## rhombohedral NbCr2C2 (space group R-3m), under uniaxial strain of +1.5% in the [1-100] direction
LDA results
computed band gap: 0.0 eV